Calculated properties

| crystal | case | functional | remark | result |
|---|---|---|---|---|
| GaP (gallium phosphide) | defect pair of a missing Ga atom and a S-for-P substitution, charge -2, atom: Ga with 1 S at 2.35 Å and 3 P at 2.36 Å, 2.3 Å from the defect | HSE06 ΔSCF on r²SCAN geometries | such values missed their lab check, which had only other elements; one k-point can split like atoms by about 0.3 eV | core-level Ga 2p binding-energy shift (relative to the perfect crystal) -0.21 eV |
| amorphous In-Ga-Zn-O (In:Ga:Zn = 2:3:1) | nearest metal to an H on metal at an O vacancy holding one H (charge -1; with two electrons trapped on metals) | HSE06 ΔSCF on r²SCAN geometries | not checked against measurements; a learned potential made the glass; without the cell's charged background, about 0.2 eV higher per unit of positive charge; most sites may ionize in a larger cell; some sites aren't minima in HSE06; some sites include a lasting rearrangement of the glass; most sites are probably less stable than at charge +1 | core-level Ga 2p binding-energy shift (relative to its element's mean in the defect-free film, mean over 21 sites where that is Ga) -0.20 eV; core-level Ga 2p binding-energy shift (relative to its element's mean in the defect-free film, lowest of 21 sites where that is Ga) -0.73 eV; core-level Ga 2p binding-energy shift (relative to its element's mean in the defect-free film, highest of 21 sites where that is Ga) 0.32 eV; core-level Ga 2p binding-energy shift (relative to its element's mean in the defect-free film, mean over the 11 sites where it's bonded to 3 O and 1 H) -0.01 eV; core-level Ga 2p binding-energy shift (relative to its element's mean in the defect-free film, mean over the 10 sites where it's bonded to 4 O and 1 H) -0.41 eV |
| a-InGaZnO<sub>4</sub> (cooling rate 3 K/ps) | Ga atom (neighbours O at 1.81, 1.84, 1.86 and 1.88 Å; nearest metal Zn at 2.95 Å), quenched structure 6, no defects | HSE06 ΔSCF on r²SCAN geometries | not checked against measurements; a learned potential made the glass | core-level Ga 2p binding-energy shift (relative to its element's mean in the defect-free film) 0.07 eV |
| MgO (magnesium oxide) | defect pair of a Ga-for-Mg substitution and a Ga-for-Mg substitution, charge 0, atom: Ga with 6 O at 2.00 to 2.09 Å, part of the defect | r²SCAN ΔSCF | such values missed their lab check, which had only other elements | core-level Ga 2p binding-energy shift (relative to Ga on Mg's site at charge +1) -0.60 eV; initial-state part of the Ga 2p shift (relative to Ga on Mg's site at charge +1) -0.39 eV; final-state (screening) part of the Ga 2p shift (relative to Ga on Mg's site at charge +1) -0.21 eV |
| amorphous GaZnO_x (Ga/Zn = 5/1) | Ga atom (neighbours O at 1.83, 1.84, 1.86 and 1.87 Å; nearest metal Ga at 2.88 Å; 2.1 Å from the defect) at an O vacancy (charge +2; the missing O was bonded to 4 Ga; nearest metals Ga at 2.0 Å, Ga at 2.1 Å, Ga at 2.3 Å, Ga at 2.4 Å and Ga at 3.6 Å) | LAK ΔSCF on r²SCAN geometries | not checked against measurements; a learned potential made the glass; without the cell's charged background, about 0.2 eV higher per unit of positive charge | core-level Ga 2p binding-energy shift (relative to its element's mean in the defect-free film) 0.57 eV |
| amorphous InGaO_x (In/Ga = 1/5) | Ga atom (with a share of the trapped electrons; neighbours O at 1.88 and 1.92 Å; H at 1.84 Å; nearest metal In at 2.62 Å; 1.84 Å from the defect) at an O vacancy holding one H (charge -1; as H on metal; the missing O was bonded to 3 Ga; nearest metals Ga at 1.9 Å, Ga at 2.1 Å, Ga at 2.2 Å, Ga at 3.2 Å and Ga at 3.3 Å) | LAK ΔSCF on r²SCAN geometries | not checked against measurements; a learned potential made the glass; metals trap two of the electrons, and in HSE06 such forms are almost never as stable as charge +1; without the cell's charged background, about 0.2 eV higher per unit of positive charge | core-level Ga 2p binding-energy shift (relative to its element's mean in the defect-free film) -0.68 eV |
| amorphous InGaO_x (In/Ga = 1/1) | Ga atom (with a share of the trapped electrons; neighbours O at 1.86, 1.87 and 1.91 Å; nearest metal In at 2.60 Å; 4.75 Å from the defect) at interstitial H (charge -1; as a hydroxyl; nearest metals In at 2.4 Å, Ga at 2.6 Å, In at 2.8 Å, Ga at 3.1 Å and Ga at 3.3 Å) | r²SCAN ΔSCF | not checked against measurements; a learned potential made the glass; metals trap two of the electrons, and in HSE06 such forms are almost never as stable as charge +1; without the cell's charged background, about 0.2 eV higher per unit of positive charge | core-level Ga 2p binding-energy shift (relative to its element's mean in the defect-free film) -0.38 eV |
| amorphous In-Ga-Zn-O (In:Ga:Zn = 1:1:4) | nearest metal to an H on metal at an O vacancy holding two H (charge 0) | HSE06 ΔSCF on r²SCAN geometries | not checked against measurements; a learned potential made the glass; some sites include a lasting rearrangement of the glass | core-level Ga 2p binding-energy shift (relative to its element's mean in the defect-free film, mean over 4 sites where that is Ga) 0.20 eV; core-level Ga 2p binding-energy shift (relative to its element's mean in the defect-free film, lowest of 4 sites where that is Ga) -0.14 eV; core-level Ga 2p binding-energy shift (relative to its element's mean in the defect-free film, highest of 4 sites where that is Ga) 0.50 eV; scatter (1σ) of the core-level Ga 2p binding-energy shift (over 4 sites where that is Ga) 0.28 eV; core-level Zn 2p binding-energy shift (relative to its element's mean in the defect-free film, mean over 7 sites where that is Zn) 0.22 eV; core-level Zn 2p binding-energy shift (relative to its element's mean in the defect-free film, lowest of 7 sites where that is Zn) -0.21 eV |
| amorphous SiO2 on amorphous InGaZnO4 | Ga atom (bonded to 5 O at 1.87 to 2.07 Å; bonded to the added O; 2.9 Å into the amorphous InGaZnO4 from the interface) at interstitial O (charge -2; 4.4 Å into the amorphous InGaZnO4 from the interface) in a stack | r²SCAN ΔSCF on HSE06 geometries | atoms' shifts narrowly missed their lab check; one small model of the interface; atoms move off their sites | core-level Ga 2p binding-energy shift (relative to the same atom without the defect) -0.90 eV |
| SiO<sub>2</sub> on the polar planes of Al<sub>0.25</sub>Ga<sub>0.75</sub>N | Ga atom (bonded to 3 N at 2.17 to 2.27 Å; 0.0 Å from the defect's centre; 0.2 Å into the Al0.25Ga0.75N from the interface at the metal face (0001) of Al0.25Ga0.75N) at a Ga dangling bond (backed by three N) (charge -1; 0.2 Å into the Al0.25Ga0.75N from the interface at the metal face (0001) of Al0.25Ga0.75N) in a stack | PBEsol ΔSCF on HSE06 geometries | atoms' shifts narrowly missed their lab check; one small model of the interface | core-level Ga 2p binding-energy shift (relative to the mean line inside the Al0.25Ga0.75N without the defect) -1.63 eV; initial-state part of the Ga 2p shift (relative to the mean line inside the Al0.25Ga0.75N without the defect) -1.43 eV; final-state (screening) part of the Ga 2p shift (relative to the mean line inside the Al0.25Ga0.75N without the defect) -0.20 eV |
| β-phase Ga<sub>2</sub>O<sub>3</sub>(-201) with an amorphous Al<sub>2</sub>O<sub>3</sub> overlayer | Ga atom (bonded to 3 O at 1.88 to 2.08 Å and 1 Ga at 2.61 Å; 1.5 Å from the defect's centre; 0.7 Å into the β-Ga2O3 from the interface) at an O vacancy (charge 0; 0.8 Å into the β-Ga2O3 from the interface) in a stack | r²SCAN ΔSCF on HSE06 geometries | atoms' shifts narrowly missed their lab check; one small model of the interface; the glass has partly ordered | core-level Ga 2p binding-energy shift (relative to the mean line inside the β-Ga2O3 without the defect) -0.60 eV |
| GaAs (gallium arsenide) | defect pair of interstitial H and a S-for-As substitution, charge 0, atom: Ga with 1 H at 1.61 Å and 3 As at 2.42 Å, 1.6 Å from the defect | PBEsol ΔSCF on r²SCAN geometries | such values missed their lab check, which had only other elements; one k-point can split like atoms by about 0.3 eV | core-level Ga 2p binding-energy shift (relative to the perfect crystal) -0.42 eV |
| amorphous GaZnO_x (Ga/Zn = 2/1) | Ga atom (neighbours O at 1.83, 1.85 and 1.94 Å; H at 1.58 Å; nearest metal Ga at 2.95 Å; 1.58 Å from the defect) at interstitial H (charge -1; as H on metal; nearest metals Ga at 1.6 Å, Zn at 2.1 Å, Zn at 2.8 Å, Ga at 2.9 Å and Zn at 3.5 Å) | HSE06 ΔSCF on r²SCAN geometries | not checked against measurements; a learned potential made the glass; usually not the lowest form at this charge; includes a lasting rearrangement of the glass; without the cell's charged background, about 0.2 eV higher per unit of positive charge | core-level Ga 2p binding-energy shift (relative to its element's mean in the defect-free film) -0.26 eV |
| non-crystalline Ga<sub>2</sub>O<sub>3</sub> | Ga atom (neighbours O at 1.90, 1.92, 1.95 and 2.07 Å; H at 1.60 Å; nearest metal Ga at 2.95 Å; 1.6 Å from the defect) at interstitial H (charge -1; as H on metal; nearest metals Ga at 1.6 Å, Ga at 2.3 Å, Ga at 3.0 Å, Ga at 3.1 Å and Ga at 3.2 Å) | r²SCAN ΔSCF | not checked against measurements; a learned potential made the glass; usually not the lowest form at this charge; without the cell's charged background, about 0.2 eV higher per unit of positive charge | core-level Ga 2p binding-energy shift (relative to its element's mean in the defect-free film) -0.53 eV |
| amorphous In-Ga oxide (In:Ga = 3:1) | nearest metal to an H on metal at an O vacancy holding two H (charge +2) | r²SCAN ΔSCF | not checked against measurements; a learned potential made the glass; without the cell's charged background, about 0.2 eV higher per unit of positive charge; some sites include a lasting rearrangement of the glass | core-level Ga 2p binding-energy shift (relative to its element's mean in the defect-free film, mean over 5 sites where that is Ga) 0.17 eV; core-level Ga 2p binding-energy shift (relative to its element's mean in the defect-free film, lowest of 5 sites where that is Ga) -0.18 eV; core-level Ga 2p binding-energy shift (relative to its element's mean in the defect-free film, highest of 5 sites where that is Ga) 0.52 eV |
| amorphous In-Ga-Zn-O (In:Ga:Zn = 1:4:1) | Ga atom (with a share of the trapped electrons; neighbours O at 1.87, 1.93 and 2.01 Å; nearest metal In at 2.56 Å; 3.28 Å from the defect) at interstitial H (charge -1; as a hydroxyl; nearest metals In at 2.4 Å, Ga at 2.5 Å, Ga at 2.7 Å, In at 2.8 Å and In at 2.8 Å) | r²SCAN ΔSCF | not checked against measurements; a learned potential made the glass; metals trap two of the electrons, and in HSE06 such forms are almost never as stable as charge +1; includes a lasting rearrangement of the glass; without the cell's charged background, about 0.2 eV higher per unit of positive charge | core-level Ga 2p binding-energy shift (relative to its element's mean in the defect-free film) -0.42 eV |